Calculated properties

Ti₃Hf₂CN₄ in R3m, ε_biax = -2% in the (0001) plane
functional: DFT (PBE)
volume: 10 Å³/atom

SnCsClI₂ in Pmmm, -1.5% uniaxial deformation along [010]
functional: revPBE
calculated min. direct gap: 1.898 eV